Calculated properties

Formula	Symmetry	Functional	E_form [eV per atom]
defect chalcopyrite CdGa2Te4	I-4	r2SCAN+rVV10	-0.44